Simulation summary

Mo_3 on bare La2O3(0001) (hexagonal phase), most stable horizontal arrangement by r2SCAN+rVV10 -> d_min(Mo-Mo) in the cluster 2.25 Å, shortest distance to a surface O atom 2.11 Å, total Bader charge of the cluster 0.30 e, net Hirshfeld spin moment of the cluster 1.5 μ_B, binding energy of the cluster to the surface, relative to the free cluster in the same frozen geometry (positive if bound) 5.00 eV